Simulation summary

Task: estimate the PBEsol ΔSCF on r2SCAN geometries result for Sb on Si's site next to interstitial H in diamond cubic Si (Fd-3m) (charge 0, atom: Sb with 4 Si at 2.56 to 2.88 Å, part of the defect) (remark: such values missed their lab check, which had only other elements; one k-point can split like atoms by about 0.3 eV).
Answer: ΔE_B(Sb 3d) relative to Sb_Si (q = +1) -0.81 eV